Q: What does PET-OMat-S (machine-learned potential) give for MoCo2 (space group Fd-3m)?
A: The lowest ω_opt(Γ) (< 0 if imaginary) is -45.75 cm⁻¹.

Q: What does PET-OMAD-S (machine-learned potential) give for Al2NbC3 (space group Immm)?
A: The lowest ω_opt(Γ) (< 0 if imaginary) is 130.6 cm⁻¹.

Q: What does PBE give for CuPt-ordered InGaSb2 (biaxial ε∥ = -0.75%, (0001) plane)?
A: The lowest ω_opt(Γ) (< 0 if imaginary) is 34.21 cm⁻¹.

Q: What does r2SCAN give for B2 CoGa (space group Pm-3m) (biaxial ε∥ = +3%, (110) plane)?
A: The lowest ω_opt(Γ) (< 0 if imaginary) is 189.7 cm⁻¹.

Task: estimate the PET-MAD-S 1.6 (machine-learned potential) result for HfMoN2 (space group P-3m1).
Answer: lowest ω_opt(Γ) (< 0 if imaginary) 140.8 cm⁻¹

Q: What does PBE give for IrCu (space group P4/mmm)?
A: The lowest ω_opt(Γ) (< 0 if imaginary) is 159.1 cm⁻¹.

Measurements on BaTiO3 (P4mm) find an electronic permittivity of 5.4. Measurements on BaTiO3 (perovskite) find a refractive index of 2.4 (single crystal, n0). Measurements on BaTiO3 (tetragonal, P4mm) find a size of the birefringence of 0.073 (single crystal, 293 K, average of four crystals, optically negative).
Task: estimate the PBEsol result for rhombohedral BaTiO3 (space group R3m).
Answer: lowest ω_opt(Γ) (< 0 if imaginary) 171.2 cm⁻¹, ε∞ (isotropic average) 5.975, static refractive index n(0) averaged over directions 2.444 and birefringence Δn (ne − no) -0.101

Task: estimate the PBE result for FeSi-type ruthenium monosilicide.
Answer: lowest ω_opt(Γ) (< 0 if imaginary) 159.2 cm⁻¹

Task: estimate the optB88-vdW result for h-boron nitride (space group P6_3/mmc) ([11-20], [1-100] shear strain component = +0.75%).
Answer: lowest ω_opt(Γ) (< 0 if imaginary) 61.48 cm⁻¹

Q: What does SevenNet-0 (machine-learned potential) give for PbGeSi2O8 (space group C2)?
A: The lowest ω_opt(Γ) (< 0 if imaginary) is 54.53 cm⁻¹.

Q: What does PET-MAD-S 1.6+D3(BJ) (machine-learned potential) give for HfZrTi2S8 (space group P3m1)?
A: The lowest ω_opt(Γ) (< 0 if imaginary) is 20.16 cm⁻¹.

Task: estimate the PBE+D3(BJ) result for CdI2-type tin(IV) selenide (+2.25% strain along [11-20], no Poisson relaxation).
Answer: lowest ω_opt(Γ) (< 0 if imaginary) 121.0 cm⁻¹